1. Bi3NbV2O12 (space group #81): r²SCAN formation energy -2.15 eV/atom
2. BaAu2O4 (space group #88): HSE calculated E_gap 3.09 eV
3. NiPd2Si3 (space group #62): r²SCAN formation energy -0.48 eV/atom
4. Tl2SiO5 (space group C2/c): r²SCAN r2SCAN electronic dielectric constant 4.78
5. SrZr2RuSb (space group P4/nmm): r²SCAN G 32 GPa, E 84 GPa
6. BaCdSiTe4 (space group Ama2): HSE calculated lowest direct bandgap 2.02 eV, calculated band-gap energy (incl. SOC) 1.50 eV
7. La2BN3 (space group #63): r²SCAN ρ 6.39 g/cm^3, E_compound − E_competing phases 86 meV atom⁻¹, cohesive energy per atom 6.22 eV/atom
8. TlErZnS3 (space group #63): r2SCAN+rVV10 B0 39 GPa
9. Ba2InBi2F (space group #19): r2SCAN+rVV10 formation energy -1.67 eV/atom
10. chalcopyrite BeSiAs2 (space group #122): HSE06 with spin-orbit coupling calculated E_gap 1.56 eV
11. W2NiPt3 (space group Cm), neutral Ni vacancy: r²SCAN net moment change per monovacancy (ΔM_vac) 0.00 μB
12. RbAg7Al7MoF32 (space group P1): r²SCAN (remark: the magnetic order is undecided) total magnetic moment per atom 0.06 Bohr magnetons per atom
13. TlAgCd2Se2S2 (space group #42): r²SCAN atomic volume 27.2 Å³ per atom
14. (11-23) ilmenite-type CdGeO3 surface: r²SCAN γ_surf 0.97 J/m^2
15. Sc2RhIn (space group #225): HSE calculated E_gap 0.00 eV
16. CsLiBa2Th4N3F13 (space group #65): r2SCAN+rVV10 total magnetic moment per atom 0.00 Bohr magnetons per atom
17. (100) LaThSiO4N surface (space group #14): r²SCAN γ_surf 0.58 J/m^2
18. LaGeSe (space group #129): r²SCAN ρ 6.14 g/cm^3, E_compound − E_competing phases 149 meV atom⁻¹, cohesive energy per atom 4.86 eV/atom, N(EF) 0.46 per eV per atom
19. NaO3 (space group Pcca): r2SCAN+rVV10 formation energy -0.64 eV/atom
20. Ta4Co5Sb5 (space group #82): r²SCAN B0 160 GPa
21. MgCdTe2 (space group I-42d): G0W0 with spin-orbit coupling calculated E_gap 2.69 eV
22. Cu3In2GaSe6 (space group C2): r2SCAN+rVV10 ρ 5.73 g/cm^3, E_compound − E_competing phases 4 meV atom⁻¹, cohesive energy per atom 3.62 eV/atom
23. CaCd2ZnTe4 (space group #82): HSE06+D3 formation energy -0.71 eV/atom
24. ordered Mg0.5Cd0.5BeTe2 (space group #7), carriers: holes: HSE minimum effective mass of holes over all directions at the HSE06 level 0.39 m_0, HSE06 hole effective mass along the heaviest direction 1.00 m_0, assured hole density-of-states effective mass (HSE06) 0.52 m_0, valence band complexity factor Nv*K* from HSE06 0.9, assured valence-band Fermi surface complexity factor Nv*K* from HSE06 0.9, smallest HSE06-calculated vertical energy distance from the hole band to the next band near the VB edge 0.05 eV